Calculated properties

## paratellurite (tellurium(IV) oxide)
AFQMC on cohesion (against r²SCAN+rVV10) results
correction by AFQMC to the cohesive energy: -0.19 eV per atom

## Mg2ZnAs2 [#156]
AFQMC on cohesion (against r²SCAN) results
correction by AFQMC to the cohesive energy: -0.06 eV per atom

## Ba3SrN2F2 [Cm]
AFQMC on cohesion (against r²SCAN) results
correction by AFQMC to the cohesive energy: -0.08 eV per atom